* N4 Ta2 Y1 (Cmcm, No. 63): PBEsol E_f -1.49 eV atom⁻¹
* Mg2CuAl (Cmcm): r2SCAN E_f -0.10 eV atom⁻¹
* AgTi48S24 (Pm), no spin: r2SCAN E_f -1.15 eV atom⁻¹
* wurtz-stannite Li2CdSnS4: r2SCAN E_f -1.02 eV atom⁻¹